Computed values

orthorhombic V6ZnSn in Pmm2; DFT-r2SCAN (remark: the magnetic order is undecided); largest atomic moment 1.66 μB; magnetisation 0.00 T; size of the spin polarisation at Fermi level 0.00 %
rhombohedral lithium hexafluoroaluminate in R3; the Bethe-Salpeter equation (on r2SCAN's bands); binding energy of the lowest singlet exciton by the Bethe-Salpeter equation 2.044 eV; height of the first bright exciton above the lowest singlet 0.000 meV; separation of the lowest singlet from the first that isn't dark 0.000 meV; total oscillator strength of the first bright exciton 0.12 per nm³; best-polarised oscillator strength of the first bright exciton 0.2 per nm³; height of the lowest singlet exciton above the lowest triplet 319.1 meV
rhombohedral CoNi2Cu2 in R-3m; DFT-r2SCAN; shear modulus 79 GPa; Young's modulus 209 GPa
monoclinic AgGeF3 in P2_1/c; DFT-r2SCAN; volume 17.2 Å³/atom
cubic Zn4Sn5Sb6Te in F-43m; r2SCAN+rVV10; formation energy -0.12 eV/atom
Rb3LiMn2ScF11 in Fmmm; r2SCAN+U; net magnetic moment 0.00 μB/atom
trigonal Sr2NiRh2 in P-3m1; DFT-r2SCAN; density 5.15 g/cm³; energy above competing phases 82 meV/atom; cohesive energy 3.95 eV/atom; states at Fermi level 0.90 per eV per atom
rhombohedral magnesium zirconate in R3c; DD-r2SCANH with spin-orbit coupling; excess of the least direct gap over the band gap by DD-r2SCANH 0.00 eV
orthorhombic Mn3B2 in Cmmm; DFT-r2SCAN; formation energy -0.30 eV/atom
ScInSe3 in P63mc; r2SCAN+rVV10; density 4.95 g/cm³; energy above competing phases 24 meV/atom; cohesive energy 4.29 eV/atom
trigonal CoRh2Si2 in P-3m1; DFT-r2SCAN; formation energy -0.66 eV/atom
Wadsley–Roth Nb9VO25, gap: HSE06, wavelength: 589, thickness: 500; r2SCAN with independent particles and HSE06's gap, at long wavelengths; long-wave refractive index by independent particles 2.22; long-wave birefringence by independent particles 0.052
forsterite (magnesium orthosilicate) in Pnma, (100)-oriented surface; DFT-r2SCAN; surface energy 1.20 J/m2
hexagonal Hf4Ta3 (10-11) surface in P6/mmm; DFT-r2SCAN; work function 3.81 eV
cubic Ti2MoMn in Fm-3m; DFT-PBEsol; net magnetic moment 0.00 μB/atom
tetragonal KAlBi in I4_1/amd; DFT-r2SCAN; density 3.79 g/cm³; energy above competing phases 83 meV/atom; cohesive energy 2.52 eV/atom
hexagonal WPN3 in P-6m2; r2SCAN+rVV10; volume 9.0 Å³/atom
trigonal ScMnInBi3 in P3m1; r2SCAN+rVV10; density 8.61 g/cm³; energy above competing phases 28 meV/atom; states at Fermi level 0.38 per eV per atom
monoclinic Cu3Cr2F17 in C2/m; r2SCAN+rVV10; bulk modulus 42 GPa
rhombohedral FeGaB in R-3m; DFT-r2SCAN; largest atomic moment 1.77 μB; magnetisation 0.00 T; size of the spin polarisation at Fermi level 0.00 %; lead of parallel spins over the best other order -148 meV per magnetic atom
Ti2Mn2H in P4/mmm; DFT-r2SCAN; net magnetic moment 0.00 μB/atom
monoclinic MnGaBO5 in P2_1/c; r2SCAN+U; formation energy -2.15 eV/atom
cubic CdTe2 in Pa-3; r2SCAN+rVV10; formation energy -0.31 eV/atom
tetragonal Fe6H in P-4m2; DFT-r2SCAN; formation energy 0.02 eV/atom
orthorhombic Ru3P4 in Pnma; r2SCAN+rVV10; volume 14.5 Å³/atom
orthorhombic Ti2MnNiSi2 (011) surface in Pmn2_1; r2SCAN+rVV10; surface energy 2.55 J/m2
monoclinic CsTl2Fe3O6 in P2_1; DFT-HSE06; theoretical least direct gap 3.32 eV
CuBS2 in Pmc21, (120) surface; DFT-r2SCAN; surface energy 0.32 J/m2
cubic FrRbKAs (111) surface in F-43m; DFT-r2SCAN (remark: may be polar); surface energy 0.23 J/m2
trigonal Hf2ZrNi9 (01-11) surface in P-3m1, nonmagnetic calculation; DFT-PBEsol; surface energy 2.43 J/m2
zincblende indium nitride; r2SCAN+rVV10; formation energy -0.14 eV/atom; vs experimental value: InN (P63mc): formation enthalpy = -4.8 kcal/mol (298 K)
monoclinic CaCSbF in Pm; DFT-r2SCAN; volume 19.1 Å³/atom